Computed values

BaPd2GaSb(100) [P4/nmm], 9.3 Å thick by DFT-LDA => near-Fermi-level density of states (DOS, window half-width ≈ 0.2 eV) 0.599 states/eV per atom